Calculated properties

Formula	Symmetry	Case	Functional	Remark	Result
Si dangling bond (backed by three C) with N in place of the Si near the interface of nitrided SiO2 on the polar faces of 4H-SiC	-	0.7 Å into the 4H-SiC from interface 1, the Si face, (0001), of 4H-SiC against nitrided SiO2	TASK	one site in one model; one charge is only metastable; the same calculation in HSE06 missed its lab check	(+2/+1) charge transition level above the VBM of 4H-SiC -0.46 eV
clean anatase TiO₂(101)	-	ligand transfer O* + CF4 → O-CF3* + F*, which hands F to a top Ti atom (originally bonded to 5 O), 1.55 nm² cell	r2SCAN+rVV10	not checked against measurements	E_a from the adsorbed state 2.38 eV; E_TS relative to the separated reactants 2.06 eV; activation barrier in the reverse direction 3.43 eV; overall barrier height, max(E_j − E_i) for state j after state i 2.38 eV
zircon-type hafnium(IV) silicate	-	F at the O position next to Y at the Hf position, in its lowest form at each charge	HSE06	not checked against measurements	relaxation volume ΔV_rel of the +1 charge state, Fermi energy at the valence band edge 9.9 Å³; trace of the relaxation volume tensor for q = +1, E_F at the CBM 13.9 Å³
cubic In₂O₃ (space group Ia-3) in which Si replaces 1.56% of the In atoms (4.8×10²⁰ cm⁻³)	-	periodic array of neutral dopants, site beside 6 O, at the undoped r2SCAN lattice, site symmetry -3, no spin-orbit coupling	LAK on r2SCAN geometries	the same calculation in HSE06 missed its lab check; another form is close in energy, and other methods may prefer it	computed shift in bandgap energy from the undoped to the doped crystal (host-like band edges) -0.048 eV
gaseous AlH(nPr)	-	name: hydrido(propyl)aluminium	binary-encounter-Bethe (BEB) theory on G0W0 levels//ωB97X-D3(BJ)	not checked against measurements	electron-impact TICS at 50 eV 12.9 Å²; electron-impact TICS at 70 eV 13.1 Å²; electron-impact TICS at 100 eV 12.4 Å²; electron-impact TICS at 200 eV 9.37 Å²; electron-impact TICS at 500 eV 5.30 Å²; electron-impact TICS at 1000 eV 3.17 Å²
ordered Hf₀.₅Zr₀.₅O₂	Pc, #7	Ti at the Hf position next to Y at the Zr position, polar orthorhombic phase, Hf and Zr in alternate (001) planes, charge 0, spin 1/2, about C1 symmetry, nucleus: Zr with 7 O at 1.98 to 2.29 Å, 3.15 Å from the atom with the most spin	HSE06	a lower, rearranged state exists	Voronoi spin population of the atom -0.006 electrons; s-orbital spin population in the atom's PAW sphere -0.001 electrons; d contribution to the site's PAW-sphere spin magnetisation -0.004 electrons
indium gallium zinc oxide	P2/m, #10	Li at the Zn position next to Li at the Zn position, with its cations ordered, net spin 0 μB at charge 0 and 1 μB at charge -1, in a metastable form at charge -1	DD-r2SCAN	-	(0/-1) thermodynamic transition level above the valence band edge 1.16 eV; (0/-1) thermodynamic transition level below the conduction band edge 2.93 eV
gaseous dichloro(methyl)aluminium (AlMeCl2)	-	C atom (bonded to 3 H and Al), isolated molecule	all-electron r2SCAN ΔSCF on r2SCAN+rVV10 geometries	its lab check passed, but lacked some of these elements	C 1s binding energy shift relative to C bonded to 4 H in gas-phase CH₄ -0.47 eV
WO₃ glass	-	one N2 molecule, at one cell's lowest site, centred 2.98 Å from the nearest atom of the undisturbed glass, closest contact N to O 2.84 Å, at rest	r2SCAN+rVV10	a learned potential made the glass; its cells are open ones, with large voids	highest harmonic eigenfrequency of the guest with the glass immobilised 2500 cm^-1; 2nd largest harmonic wavenumber of the guest species with the host immobilized 200 cm^-1; harmonic vibrational frequency of the guest's 3rd highest mode with the glass atoms frozen 110 cm^-1; 4th highest harmonic frequency of the guest (host atoms fixed) 90 cm^-1; 5th highest harmonic frequency of the guest (host atoms fixed) 70 cm^-1; 6th highest harmonic frequency of the guest (host atoms fixed) 30 cm^-1
bixbyite diindium trioxide	Ia3̄, #206	Ga at the In position, in its lowest form at each charge	HSE06	not checked against measurements	change in defect formation energy at -1.5% volumetric strain under hydrostatic deformation, charge state 0 -137 meV; change in defect formation energy at +1.5% volumetric strain under hydrostatic deformation, charge state 0 130 meV; strain-induced change in formation energy of the defect in charge state 0, most favourable orientation, (001) biaxial strain of -2% -185 meV; strain-induced change in formation energy of the defect in charge state 0, most favourable orientation, (001) biaxial strain of +2% 177 meV; change in defect formation energy at -1% strain under uniaxial stress along [110] for charge state 0, most favorable orientation -41 meV; change in defect formation energy at +1% strain under uniaxial stress along [110] for charge state 0, most favorable orientation 21 meV
the gas-phase oxidative addition Ir(Me-amd)(CO) + HI → IrH(Me-amd)I(CO)	-	Me-amd: N,N'-dimethylacetamidinate	PW6B95-D3(BJ)//ωB97X-D3(BJ)	the same calculation in ωB97M-V missed its lab check on transition metals' reaction enthalpies	ΔH of reaction at 298 K -242.4 kJ/mol
diantimony tritelluride	-	lattice Te atom given an initial recoil energy, tetradymite structure, bonded to 3 Sb, 140-atom cell at 0 K, at r2SCAN+rVV10's lattice, kicked along [0.09 0.91 -1 0.08], 16° from pointing at a bonded neighbour, on a line that passes 0.8 Å from the Sb atom 2.9 Å ahead, one trajectory after a recoil of 17.2 eV	HSE06 on r2SCAN geometries	not checked against measurements	stored defect energy after relaxation 0.98 eV